Tl₃Ir₅Te₁₀ (space group C2/m); r2SCAN; shear modulus μ 21 GPa; tensile modulus 53 GPa
Ru2Si (space group I4/mmm); r2SCAN; shear modulus μ 157 GPa; tensile modulus 398 GPa
SrRh2Bi2 (space group P21/m); r2SCAN; shear modulus μ 14 GPa; tensile modulus 39 GPa
CoNi₂Si₆ (space group C2/c); PBEsol; shear modulus μ 83 GPa; tensile modulus 215 GPa
ScZrNi (space group Fmmm); r2SCAN; shear modulus μ 21 GPa; tensile modulus 58 GPa
(SF₃)(BF₄) (space group R3m); r2SCAN+rVV10; shear modulus μ 6 GPa; tensile modulus 17 GPa
LiAlSi3As4 (space group Pmc21); r2SCAN+rVV10; shear modulus μ 23 GPa; tensile modulus 59 GPa
BeAlSiO₃N (space group P6₃/m); r2SCAN; shear modulus μ 93 GPa; tensile modulus 240 GPa
Tl₂Pb₂O₃ (space group P2₁/c); r2SCAN; shear modulus μ 13 GPa; tensile modulus 33 GPa
TbNiAl2 (space group Cmcm); PBEsol; shear modulus μ 57 GPa; tensile modulus 143 GPa
TiWC₂ (space group P6₃/mmc); PBEsol; shear modulus μ 233 GPa; tensile modulus 569 GPa
CsRbMgGeTe₄ (space group C2); r2SCAN+rVV10; shear modulus μ 6 GPa; tensile modulus 17 GPa
Cu₂Se (space group P42₁2); r2SCAN+rVV10; shear modulus μ 24 GPa; tensile modulus 58 GPa
CuScS2 (space group P63mc); r2SCAN; shear modulus μ 41 GPa; tensile modulus 107 GPa
B₅PS (space group P6₃mc); r2SCAN; shear modulus μ 131 GPa; tensile modulus 305 GPa
NaYCd2Te2Se2 (space group P-3m1); r2SCAN+rVV10; shear modulus μ 15 GPa; tensile modulus 41 GPa